monoclinic intermetallic TiCu$_7$Al$_5$ (#5) by HSE → density of states within about 0.4 eV of the Fermi level 0.255 states/eV per atom
tetragonal CdIn$_2$SiAs$_4$ (#121), neutral vacancy on the arsenic sublattice, 32-atom supercell, referenced to the pure elements by LDA (remark: doubtful: it includes the strain energy of another functional's geometry) → formation energy 2.7 eV
tetragonal La$_2$Ni$_2$FeRuAl$_4$ (#115) by MGGAC → density of states within about 0.4 eV of the Fermi level 0.705 states/eV per atom, spin polarisation near the Fermi level -12.75 %, largest spin moment on one atom 2.604 μB
Ti2Mo6Al (C2/m) by EAM (force field) (remark: without LO-TO splitting) → highest zone-center phonon 319 cm⁻¹
trigonal intermetallic Pd$_7$Cu$_2$ (#162), zinc dopant on a copper site, 16.7% Zn-doped by TASK → density of states within about 0.4 eV of the Fermi level 1.048 states/eV per atom
orthorhombic Si$_2$CSn(100) (#42), film thickness 12.8 Å by HSE → electron affinity 3.9 eV
tetragonal cesium bromide (CsBr$_2$) (#139), (110)-oriented surface, film thickness 10.3 Å by HSE → surface energy 0.1 J/m²
monoclinic intermetallic IrCo$_2$Cu$_2$Al$_5$(010) (#12), film thickness 8.0 Å by BLYP → work function 4.0 eV
Cd5Zn3Se8 (P3m1), neutral Zn interstitial, 48-atom cell by HSE → largest shift of a host atom 0.104 Å
Zr4Co7Ge6 (Im-3m) by GGA-PBEsol → density of states within about 0.4 eV of the Fermi level 0.561 states/eV per atom
monoclinic Pt$_3$PdCoNiSi$_6$ (#6) by HISS (remark: doubtful) → energy of mixing from Pt3PdNi2Si6 and Pt3PdCo2Si6 in the Pmm2 structure -27.21 meV/atom
monoclinic intermetallic CaIn$_3$Bi$_2$(001) (#15), film thickness 8.9 Å by GGA-PBEsol (remark: doubtful: the cells may differ in a second way, such as a distortion that only some of them made, so their differences needn't come from the stated change) → work function 3.9 eV